MoO8RbS2 (P-3, #147) by r2SCAN+U → electrons per atom (filled shells, O 2p) 4.9, band centre from the valence band top (filled shells, O 2p) -4.07 eV
SrMg$_2$RhZn (P4/mmm) by DFT (r2SCAN) → reflectance (450 nm) 39 %, reflectance (550 nm) 42 %, reflectance (633 nm) 39 %, reflectance (650 nm) 39 %